Calculated properties

Task: estimate the r2SCAN+rVV10 result for the (110) face of Sr2AuSb in No. 225.
Answer: surface energy per unit area 0.70 J/m^2

Q: What does r2SCAN+rVV10 give for ordered W1.5Mo1.5S10 in No. 6?
A: The total (electronic + ionic) dielectric constant is 8.2.

Q: What does r2SCAN+rVV10 give for TlHg2Cl5 in No. 11?
A: The density is 5.97 g/cc, the energy above the convex hull of competing phases is 19 meV per atom and the cohesive energy E_c is 2.24 eV per atom.

Q: What does r2SCAN give for SiN2 in No. 205?
A: The density is 4.26 g/cc, the energy above the convex hull of competing phases is 375 meV per atom and the cohesive energy E_c is 5.37 eV per atom.

Task: estimate the r2SCAN result for Ba3Pd2S in Cmmm.
Answer: density 5.64 g/cc, cohesive energy E_c 4.03 eV per atom and N(E_F) 0.17 per eV per atom

Task: estimate the r2SCAN+rVV10 result for (NO)2(B2F7)(BF4) in No. 5.
Answer: density 2.22 g/cc, energy above the convex hull of competing phases -11 meV per atom and cohesive energy E_c 4.67 eV per atom

Task: estimate the r2SCAN result for CaGdTiTaO7 in Imma.
Answer: shear modulus G 106 GPa and elastic modulus 264 GPa

Q: What does r2SCAN+rVV10 give for Cs2BiTe2I in No. 164?
A: The magnetic moment per atom is 0.00 Bohr magnetons per atom.

Q: What does r2SCAN+rVV10 give for TiNiGe half-Heusler (temperature: 300, grain: 20)?
A: The r2SCAN BTE lattice thermal conductivity along c at 300 K is 26.82 W/m·K.

Task: estimate the r2SCAN result for Cd4GeTeS5 in No. 9.
Answer: heat of formation -0.66 eV per atom

Q: What does HSE06+D3 give for CuZnAuGeTe4 in No. 82?
A: The calculated bandgap energy is 0.73 eV.

Q: What does r2SCAN give for the (010) surface of AlReO4 in Cmmm?
A: The workfunction is 6.15 eV.

Task: estimate the r2SCAN result for Ti6Ta2O in No. 139.
Answer: density 7.73 g/cc, energy above the convex hull of competing phases 80 meV per atom, cohesive energy E_c 5.82 eV per atom and N(E_F) 1.10 per eV per atom

Q: What does r2SCAN+rVV10 give for KLaP2Se6 in No. 14?
A: The calculated Kane energy at the minimum direct band gap is 0.16 eV.

Task: estimate the r2SCAN result for Ba3Bi4O12 in Pmm2.
Answer: density 7.67 g/cc, energy above the convex hull of competing phases 27 meV per atom, cohesive energy E_c 4.33 eV per atom and N(E_F) 0.08 per eV per atom

Task: estimate the r2SCAN with independent particles and HSE06's gap, where absorption reaches 1 per μm result for HfTiMoO7 in No. 63 (gap: HSE06, wavelength: 589, thickness: 500) (remark: by direct transitions alone, 0.74 eV above the indirect gap).
Answer: absorption onset (α = 1 μm⁻¹) 2.15 eV

Q: What does HSE06 give for MgTa2S4 in No. 58?
A: The calculated bandgap energy is 0.88 eV.

Task: estimate the r2SCAN+rVV10 result for the (0001) face of HgTiSe2 in No. 164.
Answer: workfunction 5.54 eV

Task: estimate the r2SCAN result for Ca2AgN in Cmcm.
Answer: magnetic moment per atom 0.00 Bohr magnetons per atom

Task: estimate the r2SCAN result for Ta2Nb2V7Ge in R-3m.
Answer: r2SCAN plasma frequency 2.64 eV, line resistivity at 8 nm linewidth and 300 K (square cross-section, r2SCAN) 140.1 μΩ-cm, phonon-limited resistivity at 77 K from the Ziman formula (r2SCAN) 21.64 μΩ-cm, Drude momentum relaxation time at T = 300 K calculated with r²SCAN 4.3 fs, r2SCAN phonon-limited TCR at 300 K 0.373 % per K and resistivity anisotropy ρ_max/ρ_min (r2SCAN) 2.94

Task: estimate the r2SCAN result for BaYbHf2O6 in No. 31.
Answer: volume 13.7 Å^3/atom

Q: What does r2SCAN+U give for CuO in No. 62?
A: The density is 6.53 g/cc.
When CuO (monoclinic, C2/c) is measured, the density is 6.4 g/cm³ (298 K).

Task: estimate the r2SCAN result for Tc5Si3 in P63/mcm.
Answer: shear modulus G 132 GPa and elastic modulus 342 GPa

Task: estimate the r2SCAN result for BaSr2Hf6N9 in No. 162.
Answer: volume 13.6 Å^3/atom